{"formula": "Cu_6 cluster on α-cristobalite SiO2(101) (2.4 OSiMe3/nm², 2.4 OH/nm²)", "case": "most favorable adsorption geometry found, cluster unreacted with the surface", "xc": "r2SCAN+rVV10", "remark": "this method missed its lab check; may include a change of the surface itself; an atom lies within the surface; rests on an intact structure that is metastable against reacting with the surface", "energy to split into adsorbed clusters of 4 and 2 atoms [eV]": 1.75, "energy to split into adsorbed clusters of 3 and 3 atoms [eV]": 2.84}